Calculated properties

1. amorphous Si–Mg–Zr–O (23.9 at.% Si, 10.3 at.% Mg, 2.6 at.% Zr and 63.2 at.% O): r²SCAN+rVV10 (remark: a learned potential made the glass) density 2.740 g/cm³, Young's modulus 80.5 GPa, mean coordination of the cations 4.34, mean bond length 1.791 Å, formation energy -3.00 eV/atom